Formula	Space group	Method	Magnetization M [Bohr magnetons per atom]
BaSr2Al2Si2	Immm	r²SCAN	0.00